an isolated pair of neutral Rb and W atoms, lowest electronic state found, relative to the separate atoms by scalar-relativistic Hartree-Fock (remark: not checked against measurements; lacks spin-orbit coupling, which matters here) => potential energy of interaction with the atoms 1.8 Å apart 11.85 eV, potential energy of interaction with the atoms 2 Å apart 6.430 eV, potential energy of interaction with the atoms 2.2 Å apart 3.720 eV, potential energy of interaction with the atoms 2.4 Å apart 2.227 eV, potential energy of interaction with the atoms 2.6 Å apart 1.329 eV, potential energy of interaction with the atoms 2.8 Å apart 0.761 eV
an isolated pair of neutral Hf and Os atoms, lowest electronic state found, relative to the separate atoms by scalar-relativistic ωB97M-V (remark: not checked against measurements) => potential energy of interaction with the atoms 1 Å apart 264.2 eV
an isolated pair of neutral C and V atoms, lowest electronic state found, relative to the separate atoms by scalar-relativistic Hartree-Fock (remark: not checked against measurements) => potential energy of interaction with the atoms 0.1 Å apart 10065.4 eV, potential energy of interaction with the atoms 0.125 Å apart 7058.1 eV, potential energy of interaction with the atoms 0.15 Å apart 5192.5 eV, potential energy of interaction with the atoms 0.2 Å apart 3037.3 eV, potential energy of interaction with the atoms 0.25 Å apart 1894.2 eV, potential energy of interaction with the atoms 0.3 Å apart 1247.1 eV
an isolated pair of neutral F and Tl atoms, lowest electronic state found, relative to the separate atoms by scalar-relativistic CCSD(T) (remark: not checked against measurements; lacks spin-orbit coupling, which matters here) => potential energy of interaction with the atoms 0.9 Å apart 137.9 eV, potential energy of interaction with the atoms 1 Å apart 86.84 eV, potential energy of interaction with the atoms 1.1 Å apart 53.99 eV, potential energy of interaction with the atoms 1.2 Å apart 31.95 eV, potential energy of interaction with the atoms 1.3 Å apart 17.59 eV, potential energy of interaction with the atoms 1.4 Å apart 8.466 eV
krypton–lanthanum neutral-atom pair in isolation, lowest-energy state found, with respect to the isolated atoms by scalar-relativistic MP2 (remark: not checked against measurements) => potential energy of interaction with the atoms 1.6 Å apart 32.24 eV, potential energy of interaction with the atoms 1.8 Å apart 16.39 eV, potential energy of interaction with the atoms 2 Å apart 8.432 eV, potential energy of interaction with the atoms 2.4 Å apart 2.238 eV, potential energy of interaction with the atoms 2.6 Å apart 1.107 eV, potential energy of interaction with the atoms 2.8 Å apart 0.568 eV
selenium–antimony neutral-atom pair in isolation, lowest-energy state found, with respect to the isolated atoms by scalar-relativistic PBE0 (remark: not checked against measurements) => potential energy of interaction with the atoms 0.7 Å apart 854.5 eV, potential energy of interaction with the atoms 0.8 Å apart 521.3 eV, potential energy of interaction with the atoms 0.9 Å apart 318.9 eV, potential energy of interaction with the atoms 1 Å apart 199.6 eV, potential energy of interaction with the atoms 1.1 Å apart 128.4 eV, potential energy of interaction with the atoms 1.2 Å apart 84.20 eV
phosphorus–yttrium neutral-atom pair in isolation, lowest-energy state found, with respect to the isolated atoms by scalar-relativistic Hartree-Fock (remark: not checked against measurements) => potential energy of interaction with the atoms 0.2 Å apart 10806.0 eV, potential energy of interaction with the atoms 0.25 Å apart 6630.1 eV, potential energy of interaction with the atoms 0.3 Å apart 4323.3 eV, potential energy of interaction with the atoms 0.35 Å apart 2983.1 eV, potential energy of interaction with the atoms 0.4 Å apart 2156.4 eV, potential energy of interaction with the atoms 0.45 Å apart 1588.3 eV
boron–technetium neutral-atom pair in isolation, lowest-energy state found, with respect to the isolated atoms by scalar-relativistic LDA (remark: not checked against measurements) => potential energy of interaction with the atoms 0.4 Å apart 864.1 eV, potential energy of interaction with the atoms 0.45 Å apart 621.7 eV, potential energy of interaction with the atoms 0.5 Å apart 458.3 eV, potential energy of interaction with the atoms 0.6 Å apart 262.1 eV, potential energy of interaction with the atoms 0.7 Å apart 152.9 eV, potential energy of interaction with the atoms 0.8 Å apart 88.42 eV
sulfur–technetium neutral-atom pair in isolation, lowest-energy state found, with respect to the isolated atoms by scalar-relativistic Hartree-Fock (remark: not checked against measurements) => potential energy of interaction with the atoms 1.2 Å apart 45.48 eV, potential energy of interaction with the atoms 1.3 Å apart 28.93 eV, potential energy of interaction with the atoms 1.4 Å apart 18.14 eV, potential energy of interaction with the atoms 1.5 Å apart 11.01 eV, potential energy of interaction with the atoms 1.6 Å apart 6.226 eV, potential energy of interaction with the atoms 1.8 Å apart 0.906 eV
xenon–mercury neutral-atom pair in isolation, lowest-energy state found, with respect to the isolated atoms by scalar-relativistic r²SCAN (remark: not checked against measurements) => potential energy of interaction with the atoms 0.4 Å apart 9123.4 eV, potential energy of interaction with the atoms 0.45 Å apart 6399.8 eV, potential energy of interaction with the atoms 0.5 Å apart 4649.0 eV, potential energy of interaction with the atoms 0.6 Å apart 2611.6 eV, potential energy of interaction with the atoms 0.7 Å apart 1519.7 eV, potential energy of interaction with the atoms 0.8 Å apart 925.9 eV
rubidium–cadmium neutral-atom pair in isolation, lowest-energy state found, with respect to the isolated atoms by scalar-relativistic MP2 (remark: not checked against measurements) => potential energy of interaction with the atoms 1.5 Å apart 30.05 eV, potential energy of interaction with the atoms 1.6 Å apart 21.42 eV, potential energy of interaction with the atoms 1.8 Å apart 11.43 eV, potential energy of interaction with the atoms 2 Å apart 6.512 eV, potential energy of interaction with the atoms 2.2 Å apart 3.808 eV, potential energy of interaction with the atoms 2.4 Å apart 2.237 eV
aluminum–molybdenum neutral-atom pair in isolation, lowest-energy state found, with respect to the isolated atoms by scalar-relativistic Hartree-Fock (remark: not checked against measurements) => potential energy of interaction with the atoms 0.5 Å apart 1077.4 eV, potential energy of interaction with the atoms 0.6 Å apart 604.1 eV, potential energy of interaction with the atoms 0.7 Å apart 370.1 eV, potential energy of interaction with the atoms 0.8 Å apart 241.2 eV, potential energy of interaction with the atoms 0.9 Å apart 161.8 eV, potential energy of interaction with the atoms 1 Å apart 107.8 eV